Computed values

## Na₂TlAsO₄ [#121]
HSE06 results
theoretical Eg^dir: 4.516 eV
hole conductivity effective mass (directional harmonic mean): 1.090 m_e

## NaCaIrH₆ [#129], +0.8% biaxial strain in the (001) plane
HSE06 results
lattice parameter along the a axis: 5.185 Å
c: 7.212 Å
ρ: 4.476 g/cm³
average nearest-neighbor distance: 1.868 Å
minimum first-shell distance around Ca: 2.527 Å
longest Ca bond length in the first coordination shell: 2.593 Å

## TaIrCo2 [Amm2]
r2SCAN results
E_f: -0.27 eV per atom

## Rh₆CoNiAl₈ [#139], +3% biaxial strain in the (001) plane, other dimensions held
HSE06 results
theoretical band gap: 0.00 eV

## InGaAl2Sb4 [P222]
MACE-MPA-0 (machine-learned potential) results
remark: doubtful: the cell is unstable against strain in DFT
G_VRH: 12.07 GPa
polycrystalline Young's modulus (Hill): 33.41 GPa
polycrystalline Poisson's ratio ν (Hill average): 0.384
polycrystalline P-wave velocity: 3.267 km/s
transverse elastic wave velocity in the polycrystal: 1.416 km/s
Debye temperature ΘD from the average sound velocity: 162.8 K

## NbCu₂ [#139], on the lattice of MoCu2
PBEsol results
elastic stiffness constant C13: 186.0 GPa
elastic stiffness constant C33: 283.4 GPa
elastic stiffness constant C44: 130.3 GPa
polycrystalline Poisson's ratio ν (Hill average): 0.354
polycrystalline P-wave velocity: 5.788 km/s
transverse elastic wave velocity in the polycrystal: 2.751 km/s

## SrPtO3 [Cmcm]
r2SCAN results
E_f: -1.75 eV per atom

## Pb4Cd2O4BrCl3 [P1], -1.5% biaxial strain in the (010) plane
LDA results
hole conductivity effective mass (directional harmonic mean): 1.071 m_e

## K₃SeO₄F [#140], +1.5% shear strain between [100] and [001]
PET-OMat-S (machine-learned potential) results
strain energy: 0.241 meV atom⁻¹
τ: 0.284 GPa

## YAgCuZn [#216]
r2SCAN results
volume: 18.1 Å3/atom

## Cd₃Hg₃SSe₅ [#156]
Stillinger-Weber (force field) results
elastic stiffness constant C44: 22.86 GPa
polycrystalline Poisson's ratio ν (Hill average): 0.298
polycrystalline P-wave velocity: 3.586 km/s
transverse elastic wave velocity in the polycrystal: 1.923 km/s
Debye temperature ΘD from the average sound velocity: 212.1 K

## TaIrCo6 [P4/mmm]
SOGGA results
net magnetization: 0.53 Bohr magnetons per atom

## ordered Ba₀.₅Sr₀.₅Co₂P₄ [#123]
r2SCAN results
lattice parameter along the a axis: 6.577 Å
c: 5.422 Å
ρ: 5.015 g/cm³
average nearest-neighbor distance: 2.303 Å
minimum first-shell distance around P: 2.158 Å
longest P bond length in the first coordination shell: 2.271 Å

## ordered TiS₀.₂Se₁.₈ [#156]
HSE06+D3(BJ) results
theoretical band gap: 0.00 eV

## BaSrY₂O₅ [#2], -1.5% biaxial strain in the (001) plane
PBEsol results
volume: 16.1 Å3/atom

## C₄H₆I₂N₂Zn [#63]
r2SCAN+D3(BJ) results
remark: without LO-TO splitting
top zone-centre optical mode: 3143 1/cm

## Zr₆NiSn₂ [#189], on the lattice of Zr6NiGa2
PBEsol results
electronic DOS in a window of about ±0.2 eV centered on the Fermi energy: 0.942 states/eV per atom

## Ru2NiAl3 [P4/mmm], +0.8% uniaxial strain along [001]
MS-B86bl results
electronic DOS in a window of about ±0.2 eV centered on the Fermi energy: 0.537 states/eV per atom
strain energy: 0.397 meV atom⁻¹
uniaxial tensile stress (negative in compression): 1.944 GPa

## MnFeSn [#62], -3.6% biaxial strain in the (001) plane
HSE06 results
theoretical band gap: 0.00 eV

## BaSrAu3Al4As [Pmm2]
LDA results
volume: 21.0 Å3/atom

## ScWCr [#74]
PBEsol results
theoretical band gap: 0.00 eV

## CaNi₄O₈ [#166]
HSE06 results
net magnetization: 0.15 Bohr magnetons per atom

## C₇H₃F₂N [#11], at 3 GPa
r2SCAN+D3(BJ) results
lattice parameter along the a axis: 3.450 Å
unit-cell parameter b: 7.275 Å
c: 10.03 Å
ρ: 1.835 g/cm³
average nearest-neighbor distance: 1.194 Å
minimum first-shell distance around N: 1.156 Å

## SrFeN₂ [#64], +2.25% biaxial strain in the (100) plane
r2SCAN results
electronic DOS in a window of about ±0.4 eV centered on the Fermi energy: 0.597 states/eV per atom
strain energy: 8.632 meV atom⁻¹
half-trace of the in-plane stress tensor (compression negative): 4.385 GPa